Calculated properties

## gas-phase reaction TiF₂I₂ + HF → TiF₃I + HI
r2SCAN-D4//ωB97X-D3(BJ) results
remark: the same calculation in ωB97M-V missed its lab check on transition metals' reaction enthalpies
reaction enthalpy at 298 K: -40.5 kJ/mol

## gas-phase reaction AlH(CH₃)₂ + CH₃CH₂OH → AlH(CH₃CH₂O)(CH₃) + CH₄
CCSD(T)//ωB97X-D3(BJ) results
reaction enthalpy at 298 K: -148.0 kJ/mol

## gas-phase ligand exchange Ni(CH2CHCH2)Cp + In(CH3)3 → Ni(CH3)Cp + In(CH2CHCH2)(CH3)2
CCSD(T)//ωB97X-D3(BJ) results
remark: not checked against measurements; a large T1 diagnostic
reaction enthalpy at 298 K: 163.3 kJ/mol

## gas-phase reaction Mo(CO)5 + SiH(OSiH3)3 → MoH(Si(OSiH3)3)(CO)5, second reactant: a molecular model of a hydride; surface modeled: silica
ωB97M-V//ωB97X-D3(BJ) results
remark: not checked against measurements; the bond is only partly broken in the product
reaction enthalpy at 298 K: -83.1 kJ/mol
Gibbs energy of reaction at 100 °C and 1 bar: -15.9 kJ/mol
Gibbs energy of reaction at 200 °C and 1 bar: 2.9 kJ/mol
Gibbs energy of reaction at 300 °C and 1 bar: 21.5 kJ/mol
Gibbs energy of reaction at 400 °C and 1 bar: 40.1 kJ/mol

## the gas-phase oxidative addition Ru(CH2CHCH2)2 + N2H4 → Ru(CH2CHCH2)2(NH2)2
PBE0-D3(BJ)//ωB97X-D3(BJ) results
remark: the same calculation in ωB97M-V missed its lab check on transition metals' reaction enthalpies
reaction enthalpy at 298 K: -167.7 kJ/mol

## gas-phase oxidative addition RhCp(CO) + HBr → RhHCpBr(CO)
PW6B95-D3(BJ)//ωB97X-D3(BJ) results
remark: the same calculation in ωB97M-V missed its lab check on transition metals' reaction enthalpies
reaction enthalpy at 298 K: -177.2 kJ/mol

## Ru(CH₂CHCH₂)₂(cod)(g) + SiH₂Cl₂(g) → Ru(CH₂CHCH₂)(cod)Cl(g) + SiH₂ClCH₂CHCH₂(g), cod: 1,5-cyclooctadiene
PBE0-D3(BJ)//ωB97X-D3(BJ) results
remark: not checked against measurements
reaction enthalpy at 298 K: 70.6 kJ/mol

## gas-phase reaction Al(CH₃)₂(NH₂) + NH₃ → Al(CH₃)(NH₂)₂ + CH₄
CCSD(T)//ωB97X-D3(BJ) results
reaction enthalpy at 298 K: -91.7 kJ/mol

## gas-phase protolysis NbH3Cp2 + CH3OH → NbH3(CH3O)Cp + CpH
PW6B95-D3(BJ)//ωB97X-D3(BJ) results
remark: the same calculation in ωB97M-V missed its lab check on transition metals' reaction enthalpies
reaction enthalpy at 298 K: 105.2 kJ/mol

## gas-phase ligand-exchange reaction AlH₂F + SiH₄ → AlH₃ + SiH₃F
CCSD(T)//ωB97X-D3(BJ) results
remark: not checked against measurements
reaction enthalpy at 298 K: 65.8 kJ/mol

## gas-phase reaction Nb(NH₂)₃F₂ + NH₃ → Nb(NH₂)₄F + HF
ωB97M-V//ωB97X-D3(BJ) results
remark: this method missed its lab check on transition metals' reaction enthalpies
reaction enthalpy at 298 K: 102.6 kJ/mol
Gibbs energy of reaction at 100 °C and 1 bar: 104.0 kJ/mol
Gibbs energy of reaction at 200 °C and 1 bar: 104.3 kJ/mol
Gibbs energy of reaction at 300 °C and 1 bar: 104.5 kJ/mol
Gibbs energy of reaction at 400 °C and 1 bar: 104.6 kJ/mol

## gas-phase ligand-exchange reaction WBr₅ + Al(CH₃)₃ → W(CH₃)Br₄ + Al(CH₃)₂Br
PW6B95-D3(BJ)//ωB97X-D3(BJ) results
remark: not checked against measurements; strong spin-orbit coupling is left out
reaction enthalpy at 298 K: -66.5 kJ/mol